Mo(C6H6)2 adsorbed on the Mo(110) surface precovered with 11.4 × 10^14 O atoms/cm², supercell area of 1.75 nm² by r²SCAN+rVV10//rev-vdW-DF2 (remark: the same calculation in rev-vdW-DF2 missed its lab check on clean surfaces; includes a transfer of charge that depends on the cell, and is probably overstated; the layer has a lower arrangement that the search missed) => E_ads (negative if bound) -2.13 eV